Simulation summary

When HCHO on tetragonal MoSi₂(112) with Si termination is calculated with r²SCAN+rVV10//rev-vdW-DF2 (remark: the same calculation in rev-vdW-DF2 missed its lab check on binding energies), the adsorption free energy in the harmonic approximation at 200 °C and 10 Pa is -0.68 eV, the adsorption free energy in the harmonic approximation at 300 °C and 10 Pa is -0.42 eV and the adsorption free energy in the harmonic approximation at 400 °C and 10 Pa is -0.16 eV. When MoOI2 adsorbed on Mo(321) is calculated with rev-vdW-DF2 (remark: this method missed its lab check on binding energies; a bond is so stretched that an adsorbate may be little more than its pieces; some starts fell apart, so it may be short-lived), the adsorption free energy in the harmonic approximation at 200 °C and 10 Pa is -5.95 eV, the adsorption free energy in the harmonic approximation at 300 °C and 10 Pa is -5.65 eV and the adsorption free energy in the harmonic approximation at 400 °C and 10 Pa is -5.35 eV. When BH₃ on Ru(10-11) is calculated with r²SCAN+rVV10//rev-vdW-DF2 (remark: the same calculation in rev-vdW-DF2 missed its lab check on binding energies), the adsorption free energy in the harmonic approximation at 200 °C and 10 Pa is -2.13 eV, the adsorption free energy in the harmonic approximation at 300 °C and 10 Pa is -1.89 eV and the adsorption free energy in the harmonic approximation at 400 °C and 10 Pa is -1.64 eV. We ran RPBE//rev-vdW-DF2 on WBr5 adsorbed on W(110) (remark: the same calculation in rev-vdW-DF2 missed its lab check on binding energies; some starts fell apart, so it may be short-lived) and found that its adsorption free energy in the harmonic approximation at 200 °C and 10 Pa is -2.45 eV, its adsorption free energy in the harmonic approximation at 300 °C and 10 Pa is -2.16 eV and its adsorption free energy in the harmonic approximation at 400 °C and 10 Pa is -1.87 eV. We ran rev-vdW-DF2 on Al(CH3)2F adsorbed on Rh(211) (remark: this method missed its lab check on binding energies; some starts fell apart, so it may be short-lived) and found that its adsorption free energy in the harmonic approximation at 200 °C and 10 Pa is -1.02 eV, its adsorption free energy in the harmonic approximation at 300 °C and 10 Pa is -0.76 eV and its adsorption free energy in the harmonic approximation at 400 °C and 10 Pa is -0.50 eV. When SiCl3F adsorbed on Si-terminated MnP-type RhSi(011) (axes b < a < c) is calculated with optB88-vdW//rev-vdW-DF2 (remark: the same calculation in rev-vdW-DF2 missed its lab check on binding energies), the adsorption free energy in the harmonic approximation at 200 °C and 10 Pa is 0.67 eV, the adsorption free energy in the harmonic approximation at 300 °C and 10 Pa is 0.91 eV and the adsorption free energy in the harmonic approximation at 400 °C and 10 Pa is 1.14 eV. When surface-bound CH₃ on aluminum-terminated RuAl(100) is calculated with rev-vdW-DF2 (remark: this method missed its lab check on binding energies), the adsorption free energy in the harmonic approximation at 200 °C and 10 Pa is -1.19 eV, the adsorption free energy in the harmonic approximation at 300 °C and 10 Pa is -0.97 eV and the adsorption free energy in the harmonic approximation at 400 °C and 10 Pa is -0.75 eV. We ran RPBE//rev-vdW-DF2 on CH₃C(CH₂)OH on Ir(211) (remark: the same calculation in rev-vdW-DF2 missed its lab check on binding energies) and found that its adsorption free energy in the harmonic approximation at 200 °C and 10 Pa is 0.35 eV, its adsorption free energy in the harmonic approximation at 300 °C and 10 Pa is 0.63 eV and its adsorption free energy in the harmonic approximation at 400 °C and 10 Pa is 0.91 eV. When atomic Br adsorbed on N-terminated ε-TaN(10-11) is calculated with rev-vdW-DF2 (remark: this method missed its lab check on binding energies), the adsorption free energy in the harmonic approximation at 200 °C and 10 Pa is -3.31 eV, the adsorption free energy in the harmonic approximation at 300 °C and 10 Pa is -3.10 eV and the adsorption free energy in the harmonic approximation at 400 °C and 10 Pa is -2.90 eV. We ran optB88-vdW//rev-vdW-DF2 on adsorbed SiCl₂I₂ on Ni/Si-terminated NiSi(111) (remark: the same calculation in rev-vdW-DF2 missed its lab check on binding energies) and found that its adsorption free energy in the harmonic approximation at 200 °C and 10 Pa is 0.56 eV, its adsorption free energy in the harmonic approximation at 300 °C and 10 Pa is 0.83 eV and its adsorption free energy in the harmonic approximation at 400 °C and 10 Pa is 1.09 eV. When AlCl adsorbed on Al/Ni-terminated NiAl(110) is calculated with r²SCAN+rVV10//rev-vdW-DF2 (remark: the same calculation in rev-vdW-DF2 missed its lab check on binding energies), the adsorption free energy in the harmonic approximation at 200 °C and 10 Pa is -1.70 eV, the adsorption free energy in the harmonic approximation at 300 °C and 10 Pa is -1.47 eV and the adsorption free energy in the harmonic approximation at 400 °C and 10 Pa is -1.23 eV. When cyclo[CH(SiH₃)CHCHCHCH] on Si-terminated C54 TiSi₂(111) is calculated with optB88-vdW//rev-vdW-DF2 (remark: the same calculation in rev-vdW-DF2 missed its lab check on binding energies; some starts fell apart, so it may be short-lived), the adsorption free energy in the harmonic approximation at 200 °C and 10 Pa is 0.62 eV, the adsorption free energy in the harmonic approximation at 300 °C and 10 Pa is 0.87 eV and the adsorption free energy in the harmonic approximation at 400 °C and 10 Pa is 1.13 eV. When adsorbed N(CH₃)₃ on Al/Rh-terminated RhAl(110) is calculated with optB88-vdW//rev-vdW-DF2 (remark: the same calculation in rev-vdW-DF2 missed its lab check on binding energies), the adsorption free energy in the harmonic approximation at 200 °C and 10 Pa is 0.16 eV, the adsorption free energy in the harmonic approximation at 300 °C and 10 Pa is 0.41 eV and the adsorption free energy in the harmonic approximation at 400 °C and 10 Pa is 0.65 eV. We ran optB88-vdW//rev-vdW-DF2 on HCHO adsorbed on Hf/N-terminated HfN(100) (remark: the same calculation in rev-vdW-DF2 missed its lab check on binding energies; the program warned about an electronic state) and found that its adsorption free energy in the harmonic approximation at 200 °C and 10 Pa is -1.28 eV, its adsorption free energy in the harmonic approximation at 300 °C and 10 Pa is -1.03 eV and its adsorption free energy in the harmonic approximation at 400 °C and 10 Pa is -0.77 eV.